Calculated properties

| Crystal | Symmetry | System | Theory | Remark | Result |
|---|---|---|---|---|---|
| NbMoSe5 | P21/m | - | r2SCAN+rVV10 | - | density of states within about 0.4 eV of the Fermi energy 0.217 states/eV per atom |
| SrCaPdNiAs4 | P1 | uniaxial [100] strain of +1% | PBEsol | - | density of states within about 0.4 eV of the Fermi energy 0.374 states/eV per atom; E(ε) − E(0) 0.370 meV per atom; tension-positive uniaxial stress 0.652 GPa |
| CdSiAs2 (cadmium silicon arsenide) | Amm2 | - | r2SCAN | - | density of states within about 0.4 eV of the Fermi energy 0.235 states/eV per atom |
| Sn3GePb10 | R3m | - | PBEsol | - | density of states within about 0.4 eV of the Fermi energy 0.268 states/eV per atom |
| Ag2FeCuSb2O8 | P-4 | - | PBEsol | doubtful | density of states within about 0.4 eV of the Fermi energy 0.272 states/eV per atom; spin polarization near the Fermi level -41.05 % |
| MoWPt4Si6 | Pm | (001) in-plane biaxial strain of -2% | PBEsol | - | density of states within about 0.4 eV of the Fermi energy 0.212 states/eV per atom; E(ε) − E(0) 15.68 meV per atom; average in-plane normal stress (+ tensile, − compressive) -8.674 GPa |
| HfRhP | Pnma | +1.5% biaxial strain in the (001) plane | PBEsol | - | density of states within about 0.4 eV of the Fermi energy 0.236 states/eV per atom; E(ε) − E(0) 8.010 meV per atom; average in-plane normal stress (+ tensile, − compressive) 5.698 GPa |
| AlBNSb | P3m1 | - | HSE06 | - | density of states within about 0.4 eV of the Fermi energy 0.206 states/eV per atom |
| HfSn2NbS8 | C2/m | - | LDA | - | density of states within about 0.4 eV of the Fermi energy 0.298 states/eV per atom |
| Os2PO5 | I41/amd | uniaxial [001] strain of -3% | optB88-vdW | - | density of states within about 0.4 eV of the Fermi energy 0.144 states/eV per atom |
| Ti2VMoTe8 | Pmm2 | - | r2SCAN+rVV10 | - | density of states within about 0.4 eV of the Fermi energy 0.439 states/eV per atom; spin polarization near the Fermi level -8.80 %; max. atomic spin moment m_s 1.344 μB |
| V6Cr5Tl | Immm | - | r2SCAN | doubtful: the average over energy may be far from the value at the Fermi level itself, and can even change the other way | density of states within about 0.4 eV of the Fermi energy 0.807 states/eV per atom |
| CuInSe2 (copper indium diselenide) | R-3m | - | PBEsol | - | density of states within about 0.4 eV of the Fermi energy 0.441 states/eV per atom |
| ZrC12 | Fm-3m | - | HISS | - | density of states within about 0.4 eV of the Fermi energy 0.286 states/eV per atom |
| FeCo9Ni2 | P3m1 | - | r2SCAN | - | density of states within about 0.4 eV of the Fermi energy 0.744 states/eV per atom; spin polarization near the Fermi level -65.46 %; elastic stiffness c11 345.2 GPa; elastic stiffness c12 204.5 GPa; elastic stiffness c13 113.6 GPa; elastic stiffness c33 409.5 GPa |
| Ni2Pd8Ga | C2/m | ferromagnetic (110) planes stacked antiferromagnetically | OFR2 | - | density of states within about 0.4 eV of the Fermi energy 1.240 states/eV per atom; max. atomic spin moment m_s 0.761 μB |